Q: What does DFT (r2SCAN) give for cadmium carbodiimide (CdCN2) (R-3m, no. 166) (+1.6% equibiaxial strain in (11-20))?
A: The strain energy per atom is 3.887 meV/atom and the average in-plane stress (σ_xx + σ_yy)/2 (tensile > 0) is 3.056 GPa.

Q: What does DFT-PBEsol give for MgZrN2 (R-3m, no. 166) (-1% equibiaxial strain in (0001))?
A: The strain energy per atom is 3.831 meV/atom and the average in-plane stress (σ_xx + σ_yy)/2 (tensile > 0) is -5.266 GPa.

Task: estimate the r2SCAN+D3(BJ) result for 2H-gallium monosulfide (strained +3.6% in shear between [1-100] and [0001]).
Answer: strain energy per atom 0.783 meV/atom and shear stress τ 0.311 GPa

Q: What does BLYP give for α-dilithium oxide (+1.5% [001] uniaxial strain)?
A: The strain energy per atom is 1.061 meV/atom and the uniaxial stress (tension positive) is 2.954 GPa.

Q: What does DFT-PBEsol give for NbRhGe (F-43m) (+0.5% uniaxial strain along [110])?
A: The strain energy per atom is 0.239 meV/atom and the uniaxial stress (tension positive) is 1.053 GPa.

Q: What does PET-OMat-S (machine-learned potential) give for GaAlP2 (P-4m2, no. 115) (+3% [100] uniaxial strain)?
A: The strain energy per atom is 6.942 meV/atom and the uniaxial stress (tension positive) is 3.506 GPa.

Task: estimate the DFT (r2SCAN) result for Sr2Ca2Bi2S (I4/mmm, no. 139) (-3% [001] uniaxial strain).
Answer: strain energy per atom 8.592 meV/atom and uniaxial stress (tension positive) -2.798 GPa

Task: estimate the SCAN result for Sc2AlN3 (I4/mmm, no. 139) (+2.25% [001] uniaxial strain).
Answer: strain energy per atom 4.979 meV/atom and uniaxial stress (tension positive) 6.629 GPa

Task: estimate the DFT (r2SCAN) result for B2PAs (P-4m2, no. 115) (+1.5% equibiaxial strain in (100)).
Answer: strain energy per atom 7.039 meV/atom and average in-plane stress (σ_xx + σ_yy)/2 (tensile > 0) 5.793 GPa

Q: What does mBEEF give for Si7C (Pmm2, no. 25) (uniaxially strained by +2.4% along [010], zero transverse strain)?
A: The strain energy per atom is 7.267 meV/atom and the uniaxial stress (tension positive) is 5.621 GPa.

Task: estimate the DFT (r2SCAN) result for AgInGeSe4 (I-4) (+1.5% uniaxial strain along [001]).
Answer: strain energy per atom 0.510 meV/atom and uniaxial stress (tension positive) 0.416 GPa

Task: estimate the DFT-PBEsol result for Ba2CdTeO6 (R-3, no. 148) (+3.6% equibiaxial strain in (0001)).
Answer: strain energy per atom 22.68 meV/atom and average in-plane stress (σ_xx + σ_yy)/2 (tensile > 0) 6.747 GPa

Task: estimate the DFT (r2SCAN) result for Ga2Te5 (I4/m) (-2.4% biaxial strain in the (001) plane).
Answer: strain energy per atom 5.230 meV/atom and average in-plane stress (σ_xx + σ_yy)/2 (tensile > 0) -1.097 GPa

Task: estimate the BEEF-vdW result for Sr2Li2HfSe5 (C2/m, no. 12) (-1.5% equibiaxial strain in (001)).
Answer: strain energy per atom 3.282 meV/atom and average in-plane stress (σ_xx + σ_yy)/2 (tensile > 0) -1.395 GPa

Task: estimate the MACE-MPA-0+D3(BJ) (machine-learned potential) result for Ba2LaRuO6 (P-1, no. 2) (-0.5% equibiaxial strain in (100)) (remark: not the ground state).
Answer: strain energy per atom 0.070 meV/atom and average in-plane stress (σ_xx + σ_yy)/2 (tensile > 0) -0.205 GPa

Task: estimate the PET-OMAD-S (machine-learned potential) result for ZnAlAsSe (R3m, no. 160) (-0.5% equibiaxial strain in (0001)).
Answer: strain energy per atom 0.501 meV/atom and average in-plane stress (σ_xx + σ_yy)/2 (tensile > 0) -0.708 GPa

Task: estimate the OFR2 result for BaCaIn2Al2Te8 (P422, no. 89) ((001)-plane biaxial strain: -3%, cell clamped out of plane).
Answer: strain energy per atom 13.44 meV/atom and average in-plane stress (σ_xx + σ_yy)/2 (tensile > 0) -2.086 GPa

Q: What does r2SCAN-L give for RbYS2 (P63/mmc) (+0.75% biaxial strain in the (10-10) plane)?
A: The strain energy per atom is 0.715 meV/atom and the average in-plane stress (σ_xx + σ_yy)/2 (tensile > 0) is 0.701 GPa.

Q: What does r2SCAN+D3(BJ) give for α-mercury(II) sulfide (+1% equibiaxial strain in (0001))?
A: The strain energy per atom is 0.460 meV/atom and the average in-plane stress (σ_xx + σ_yy)/2 (tensile > 0) is 0.358 GPa.

Task: estimate the DFT (r2SCAN) result for Hf3ZrO8 (P-4m2, no. 115) (-0.75% equibiaxial strain in (100)).
Answer: strain energy per atom 1.198 meV/atom and average in-plane stress (σ_xx + σ_yy)/2 (tensile > 0) -2.327 GPa

Q: What does rigid-ion Morse (force field) give for rhombohedral BaTiO3 (R3m) (-2.4% uniaxial strain along [1-100], other dimensions held) (remark: doubtful)?
A: The strain energy per atom is 7.582 meV/atom and the uniaxial stress (tension positive) is -8.058 GPa.

Q: What does Hartree-Fock give for Ga2S2Se (Cc) (-1% biaxial strain in the (001) plane)?
A: The strain energy per atom is 1.033 meV/atom and the average in-plane stress (σ_xx + σ_yy)/2 (tensile > 0) is -0.654 GPa.

Task: estimate the DFT (LDA) result for SnCdTe2 (P3m1, no. 156) (+3% equibiaxial strain in (0001)).
Answer: strain energy per atom 9.897 meV/atom and average in-plane stress (σ_xx + σ_yy)/2 (tensile > 0) 1.521 GPa

Q: What does PET-OMAD-S+D3(BJ) (machine-learned potential) give for gamma-InSe (R3m) (+3% uniaxial strain along [1-100], other dimensions held)?
A: The strain energy per atom is 4.989 meV/atom and the uniaxial stress (tension positive) is 1.914 GPa.

Q: What does DFT-PBEsol give for Cd2Hg3STe4 (Cm) (-0.8% uniaxial strain along [010])?
A: The strain energy per atom is 0.269 meV/atom and the uniaxial stress (tension positive) is -0.331 GPa.

Task: estimate the PET-MAD-S 1.6 (machine-learned potential) result for Na3WO3F3 (R3, no. 146) (-1.2% [0001] uniaxial strain).
Answer: strain energy per atom 0.340 meV/atom and uniaxial stress (tension positive) -0.716 GPa

Task: estimate the DFT (r2SCAN) result for CaAl2Te4 (P4/nbm) (+1% biaxial strain in the (001) plane).
Answer: strain energy per atom 1.110 meV/atom and average in-plane stress (σ_xx + σ_yy)/2 (tensile > 0) 0.543 GPa

Q: What does DFT-PBEsol give for InGa3P2As2 (R3m, no. 160) (strained +2.25% in shear between [0001] and [1-100])?
A: The strain energy per atom is 1.296 meV/atom and the shear stress τ is 0.819 GPa.

Q: What does PBEsol+D3(BJ) give for AlBAs2 (P-4m2) (-0.75% biaxial strain in the (001) plane)?
A: The strain energy per atom is 1.148 meV/atom and the average in-plane stress (σ_xx + σ_yy)/2 (tensile > 0) is -1.379 GPa.

Task: estimate the DFT-PBEsol result for Sc3InN4 (I4/mmm) (+1% uniaxial strain along [001]).
Answer: strain energy per atom 0.979 meV/atom and uniaxial stress (tension positive) 2.836 GPa

Task: estimate the DFT (r2SCAN) result for gallium mononitride (GaN) (strained +6.75% in shear between [1-100] and [11-20]).
Answer: strain energy per atom 18.60 meV/atom and shear stress τ 7.758 GPa

Q: What does MACE-MPA-0 (machine-learned potential) give for NaBiHf2O6 (R3, no. 146) (+1% [11-20] uniaxial strain)?
A: The strain energy per atom is 0.781 meV/atom and the uniaxial stress (tension positive) is 1.829 GPa.